Calculated properties

We ran r2SCAN+rVV10 on dipotassium disulfide (K<sub>2</sub>S<sub>2</sub>) (space group #64) and found that its calculated band gap is 2.4 eV.
When Na<sub>5</sub>Li(C<sub>2</sub>O<sub>4</sub>)<sub>3</sub> (space group #2) is calculated with HSE06, the calculated band gap is 5.0 eV.
When K2Mg[B6O7(OH)6]2·4H2O (space group P-1) is calculated with HSE06, the calculated band gap is 7.5 eV.
We ran HSE06 on CdIn4P4S (space group R3m) and found that its calculated band gap is 1.3 eV.
When Ca<sub>3</sub>CdO<sub>4</sub> (space group #12) is calculated with r²SCAN, the calculated band gap is 3.4 eV.
We ran r²SCAN on Ra<sub>2</sub>Nb<sub>4</sub>O<sub>7</sub> (space group #139) and found that its calculated band gap is 0.0 eV.
We ran HSE06 on Hf2ZrO6 (space group Pca21) and found that its calculated band gap is 5.8 eV.
When ScAl3N4 (space group Cmmm) is calculated with HSE06, the calculated band gap is 3.0 eV.
When HfRuTe (space group #216) is calculated with DD-r2SCANH with spin-orbit coupling, the calculated band gap is 0.8 eV.
We ran r2SCAN+rVV10 on B<sub>2</sub>SO<sub>6</sub> (space group #121) and found that its calculated band gap is 6.9 eV.
When V2O5 (Pmmn) is measured, the band gap is 2.1 eV. We ran r2SCAN+U+rVV10 on beta-V2O5 (space group P21/m) and found that its calculated band gap is 1.9 eV.
When SrY<sub>2</sub>Ga<sub>2</sub>O<sub>5</sub>S<sub>2</sub> (space group #139) is calculated with HSE06, the calculated band gap is 3.5 eV.